Computed values

[HSE06 hybrid DFT] ZB GaAs, As_Ga center, charge +1, spin 1/2, about Td symmetry, nucleus: As with 4 As at 2.53 to 2.54 Å, part of the defect, 2.53 Å from the atom with the most spin: arsenic-75 quadrupolar coupling constant CQ = 0.00 MHz, N↑ − N↓ in the atom's Voronoi cell = 0.041 electrons, spin-up minus spin-down s occupation in the atom's PAW sphere = 0.116 electrons, site-projected net spin of p character (PAW sphere) = -0.044 electrons, Nd↑ − Nd↓ in the atom's PAW sphere = 0.001 electrons